DFT results

Calculations on a (001)-oriented ZrWGe surface (Pnma) (12.4 Å film) with hybrid DFT (HSE06) yield a calculated electronic band gap of 0.00 eV.